{"formula": "NdCd(110) (Pm-3m) on a Na2PtO2(001) (Immm) substrate", "xc": "r²SCAN+rVV10", "remark": "this method failed a lab check: work of separation", "W_sep [J m⁻²]": 0.85}
{"formula": "P4/mmm TiAl(001) on Pna21 BiInO3(100)", "xc": "r²SCAN+rVV10", "remark": "this method failed a lab check: work of separation", "W_sep [J m⁻²]": 4.38}
{"formula": "TiAl(101) coating on Ti-ended Ti2AlN(0001)", "xc": "r²SCAN+rVV10", "W_sep [J m⁻²]": 4.16, "adhesion work (no more than twice the surface energy of the metal) [J m⁻²]": 4.09, "contact angle [degrees]": 0, "interface spacing [Å]": 2.34}
{"formula": "Pd(100) (Fm-3m) on a Cu2CdSnTe4(001) (I-42m) substrate", "xc": "r²SCAN+rVV10", "remark": "this method failed a lab check: work of separation", "W_sep [J m⁻²]": 2.27}
{"formula": "BiInO3(110) (Pna21) on a SrO(100) (Fm-3m) substrate", "xc": "r²SCAN+rVV10", "W_sep [J m⁻²]": 0.75, "shortest nearest-neighbour distance across the interface [Å]": 2.19, "interface dipole potential [eV]": 1.07}
{"formula": "ZrO2(100) (Pca21) on a GaF3(01-12) (R-3c) substrate", "xc": "r²SCAN+rVV10", "W_sep [J m⁻²]": 1.97, "shortest nearest-neighbour distance across the interface [Å]": 1.86, "interface dipole potential [eV]": -1.76}
{"formula": "Bi2Te2S(0001) (R-3m) on a NaAlF4(010) (Cmcm) substrate", "xc": "r²SCAN+rVV10", "W_sep [J m⁻²]": 0.21, "shortest nearest-neighbour distance across the interface [Å]": 3.28, "interface dipole potential [eV]": 0.15}
{"formula": "Co(0001) (P63/mmc) on a SrCl2(111) (Fm-3m) substrate", "xc": "r²SCAN+rVV10", "remark": "this method failed a lab check: work of separation", "W_sep [J m⁻²]": 0.57}